At the DFT (r2SCAN) level, the (110) surface of YSc4Hf (Amm2) (8.3 Å film) shows a mean density of states in a window of roughly ±0.2 eV centred on EF of 1.692 states/eV per atom. At the DFT (r2SCAN) level, the (10-10) facet of Au3Ag3Al2 (P-62m) (thickness t = 18.8 Å) shows a mean density of states in a window of roughly ±0.2 eV centred on EF of 0.264 states/eV per atom. At the DFT (LDA) level, Ni3Sn (I4/mmm) shows a mean density of states in a window of roughly ±0.2 eV centred on EF of 0.665 states/eV per atom and a ⟨vF⟩ of 3.828 10⁵ m/s. At the DFT (PBEsol) level, the (11-20) facet of Co4ZnGa3 (R-3m) (thickness t = 4.0 Å) shows a mean density of states in a window of roughly ±0.2 eV centred on EF of 1.365 states/eV per atom, a spin polarization ratio near the Fermi energy of -61.36 % and a largest local spin magnetic moment μ_spin of 1.260 Bohr magnetons. At the DFT (r2SCAN) level, the (110) facet of Ir3Pt (P4/mmm) (thickness t = 3.8 Å) shows a mean density of states in a window of roughly ±0.2 eV centred on EF of 1.769 states/eV per atom. According to HSEsol, a (010) film of Mn2Rh3Ge (about 13 Å thick (on the ordered crystal's own axes), with Fe for the outermost Mn) has a mean density of states in a window of roughly ±0.2 eV centred on EF of 0.203 states/eV per atom, a spin polarization ratio near the Fermi energy of 26.43 % and a largest local spin magnetic moment μ_spin of 4.172 Bohr magnetons. According to r2SCAN+SOC, the (001) facet of ZrTiSb2 (P2_1) (thickness t = 11.0 Å) has a mean density of states in a window of roughly ±0.2 eV centred on EF of 0.557 states/eV per atom. At the DFT (r2SCAN) level, the (110) facet of MnRh2Ga (Fm-3m) (thickness t = 4.2 Å) (remark: doubtful) shows a mean density of states in a window of roughly ±0.2 eV centred on EF of 0.787 states/eV per atom. According to DFT (PBEsol), the (010) facet of Pd4Cu5 (Immm) (thickness t = 8.0 Å) has a mean density of states in a window of roughly ±0.2 eV centred on EF of 0.668 states/eV per atom. According to r2SCAN-L, the (010) surface of LaCoAl (C2/m) (8.9 Å film) has a mean density of states in a window of roughly ±0.2 eV centred on EF of 0.832 states/eV per atom. According to hybrid DFT (HSE06), the (010) facet of W4Mo2C3 (Cm) (thickness t = 18.0 Å) has a mean density of states in a window of roughly ±0.2 eV centred on EF of 0.469 states/eV per atom. At the DFT (r2SCAN) level, the (10-10) facet of La3RhAg2In3 (P-62m) (thickness t = 13.0 Å) shows a mean density of states in a window of roughly ±0.2 eV centred on EF of 0.818 states/eV per atom. At the DFT (PBEsol) level, the (110) facet of full-Heusler HfNi2Sn (thickness t = 8.8 Å) shows a mean density of states in a window of roughly ±0.2 eV centred on EF of 0.718 states/eV per atom. According to r2SCAN+rVV10, Mg4Rh2Ag3 (P-3m1) has a mean density of states in a window of roughly ±0.2 eV centred on EF of 0.302 states/eV per atom. At the hybrid DFT (HSE06) level, the (11-20) surface of CoCu3In6 (P3m1) (6.7 Å film) shows a mean density of states in a window of roughly ±0.2 eV centred on EF of 0.406 states/eV per atom. At the DFT (PBEsol) level, the (10-10) facet of AuBi (P6_3/mmc) (thickness t = 15.9 Å) shows a mean density of states in a window of roughly ±0.2 eV centred on EF of 0.434 states/eV per atom. According to hybrid DFT (HSE06), TaNb3Ru4 (P4/mmm) has a mean density of states in a window of roughly ±0.2 eV centred on EF of 0.705 states/eV per atom. According to mBEEF, the (11-20) facet of SrCoNi2 (R-3m) (thickness t = 6.0 Å) has a mean density of states in a window of roughly ±0.2 eV centred on EF of 0.657 states/eV per atom, a spin polarization ratio near the Fermi energy of -36.27 % and a largest local spin magnetic moment μ_spin of 1.981 Bohr magnetons. At the DFT (LDA) level, the (110) facet of Ta3MoSi2 (Fmm2) (thickness t = 4.3 Å) shows a mean density of states in a window of roughly ±0.2 eV centred on EF of 0.721 states/eV per atom. At the BLYP level, the (001) facet of moly disilicide (MoSi2) (Pnma) (thickness t = 4.2 Å) shows a mean density of states in a window of roughly ±0.2 eV centred on EF of 0.495 states/eV per atom. According to r2SCAN+SOC, AuCu2SiS4 (I-42m) has a mean density of states in a window of roughly ±0.2 eV centred on EF of 0.653 states/eV per atom. According to hybrid DFT (HSE06), Au4Ag3Sn2 (C2/m) has a mean density of states in a window of roughly ±0.2 eV centred on EF of 0.203 states/eV per atom. At the DFT (PBEsol) level, the (110) surface of Y5PtZn4 (P4/mmm) (10.0 Å film) shows a mean density of states in a window of roughly ±0.2 eV centred on EF of 0.924 states/eV per atom. At the DFT (PBEsol) level, the (10-11) surface of Sc6BiO12 (R-3) (11.9 Å film) shows a mean density of states in a window of roughly ±0.2 eV centred on EF of 0.486 states/eV per atom.